First-principles data

[DFT-HSE06] monoclinic Pd5Te (C2/m), (010) face, 7.9 Å film: work function = 4.48 eV
[DFT-PBEsol] rhombohedral BaNiCu2 (R3m), (11-20) face, 8.3 Å film: work function = 2.96 eV
[DFT-r2SCAN] orthorhombic LaZrCu (Cmcm), (100) face, 10.1 Å film: work function = 3.26 eV
[HISS] BaCuSe2, thin film exposing the (001) face, about 9 Å thick (on the ordered crystal's own axes): work function = 5.66 eV
[DFT-PBEsol] tetragonal Rh4PtAl5 (P4/mmm), (110) face, 4.2 Å film: work function = 4.89 eV
[SCAN+rVV10] LaPt2Ge (Cmcm), (001) surface, 12.5 Å film: work function = 3.63 eV
[DFT-r2SCAN] Ag2In, (001) film, about 12 Å thick ({0001} on the underlying hexagonal axes): work function = 4.31 eV
[DFT-r2SCAN] rhombohedral YScPd4Sn2 (R-3m), (11-20) face, 4.6 Å film: work function = 3.50 eV